crystal & system & functional & remark & chain tilt with respect to the substrate normal [degrees] \\
\hline
bare Al(111) & ordered monolayer of the thiol C11H22S (R-SH → RS* + ½ H2, R = undec-10-enyl), 3.63 molecules per nm², 1 per cell & rev-vdW-DF2 & this kind of calculation missed its lab check; such tilts were far too large & 50 \\
clean tantalum (110) surface & ordered monolayer of the sulfonic acid C8H18O3S (R-SO3H → RSO3* + ½ H2, R = octyl), surface density 4.35 molecules per nm², 1 in each cell & rev-vdW-DF2 & this kind of calculation missed its lab check; such tilts were far too large & 36 \\
clean monoclinic HfO$_2$(001) & ordered monolayer of the sulfonic acid C10H5F17O3S (R-SO3H → RSO3* + H*, R = 1H,1H,2H,2H-perfluorodecyl, H* on a surface anion), surface density 3.79 molecules per nm², 1 in each cell & rev-vdW-DF2 & this kind of calculation missed its lab check; such tilts were far too large & 21 \\
clean palladium (111) surface & ordered monolayer of the phosphonic acid C10H6F17O3P (R-PO(OH)2 → RPO3H* + ½ H2, R = 1H,1H,2H,2H-perfluorodecyl), surface density 2.54 molecules per nm², 1 in each cell & rev-vdW-DF2 & this kind of calculation missed its lab check; r2SCAN+rVV10's magnetism here may be an artefact; such tilts were far too large; without spin, though the layer may be magnetic & 54 \\
bare Pt(111) & ordered monolayer of the phosphonic acid C10H6F17O3P (R-PO(OH)2 → RPO3H* + ½ H2, R = 1H,1H,2H,2H-perfluorodecyl), 3 molecules per nm², 1 per cell & rev-vdW-DF2 & this kind of calculation missed its lab check; such tilts were far too large & 47 \\